When BaSrAsI [R3m] is calculated with HSE06, the calculated E_g is 1.97 eV. We ran HSE06 on BaP3 [P2_1/c] and found that its calculated E_g is 2.05 eV. When KMgBO3 [P2_13] is calculated with GW (G0W0 from r2SCAN), the calculated E_g is 7.95 eV. We ran HSE06 on Cu3NbTeSe3 [R3m] and found that its calculated E_g is 1.92 eV.